Calculations on monoclinic MoNbO5Cl [No. 6] with r2SCAN+rVV10 yield a theoretical energy band gap of 2.1 eV.